DFT results

formula	symmetry	functional	result
ZrVSn	I4/mmm	DFT-PBEsol	C33 218.2 GPa; C44 63.81 GPa; Hill-averaged Poisson ratio 0.335
MgCuZn2Se4	I-42m	DFT-PBEsol	C33 77.19 GPa; C44 23.00 GPa; Hill-averaged Poisson ratio 0.392; longitudinal acoustic velocity (polycrystalline average) 4.061 km/s; isotropic aggregate VS 1.710 km/s; Debye temperature from elastic wave velocities 203.6 K
C3 Hf1 Ti2	P3̄m1	hybrid DFT (HSE06)	C33 529.3 GPa; C44 156.8 GPa; Hill-averaged Poisson ratio 0.316
S5 Sn1 Sr4	R3̄m	PBEsol0	C33 91.96 GPa; C44 45.65 GPa; Hill-averaged Poisson ratio 0.246; longitudinal acoustic velocity (polycrystalline average) 5.096 km/s; isotropic aggregate VS 2.959 km/s; Debye temperature from elastic wave velocities 329.0 K
KRb2YI6	R-3	DFT-PBEsol	C33 10.45 GPa; C44 3.31 GPa; ω_max(Γ) of the simulation cell 159.5 cm⁻¹; excess enthalpy over a mechanical mixture of R3̄ Rb₃YI₆ and R3̄ K₃YI₆ -3.887 meV/atom; Hill-averaged Poisson ratio 0.362; longitudinal acoustic velocity (polycrystalline average) 1.934 km/s
Al3 Hf3 Si2 Zn1	P6̄2m	DFT-PBEsol	C33 197.6 GPa; C44 98.30 GPa; Hill-averaged Poisson ratio 0.279; longitudinal acoustic velocity (polycrystalline average) 5.192 km/s; isotropic aggregate VS 2.876 km/s; Debye temperature from elastic wave velocities 377.1 K
RbInO2	R-3m	PBEsol+D3	C33 171.7 GPa; C44 43.25 GPa; Hill-averaged Poisson ratio 0.269; longitudinal acoustic velocity (polycrystalline average) 5.030 km/s; isotropic aggregate VS 2.826 km/s; Debye temperature from elastic wave velocities 377.7 K
Co2 La1 Pb1 Si1	I4mm	DFT-PBEsol	C33 113.8 GPa; C44 70.61 GPa; Hill-averaged Poisson ratio 0.284; longitudinal acoustic velocity (polycrystalline average) 4.399 km/s; isotropic aggregate VS 2.417 km/s; Debye temperature from elastic wave velocities 304.2 K
K2 Nb1 O4 Rb1	I4̄	DFT-PBEsol	C33 47.72 GPa; C44 12.09 GPa; Hill-averaged Poisson ratio 0.361; longitudinal acoustic velocity (polycrystalline average) 3.950 km/s; isotropic aggregate VS 1.844 km/s; Debye temperature from elastic wave velocities 220.0 K
YZr2N3	P-3m1	vdW-DF2	C33 359.3 GPa; C44 136.4 GPa; Hill-averaged Poisson ratio 0.231; longitudinal acoustic velocity (polycrystalline average) 7.555 km/s; isotropic aggregate VS 4.466 km/s; Debye temperature from elastic wave velocities 617.4 K
Mg3 Si2 Sr3 Zn1	P6̄2m	DFT-PBEsol	C33 63.76 GPa; C44 37.35 GPa; Hill-averaged Poisson ratio 0.248; longitudinal acoustic velocity (polycrystalline average) 4.757 km/s; isotropic aggregate VS 2.754 km/s; Debye temperature from elastic wave velocities 310.1 K
Se3 Te1 Ti1 Zr1	P3m1	rVV10	C33 44.18 GPa; C44 11.65 GPa; Hill-averaged Poisson ratio 0.245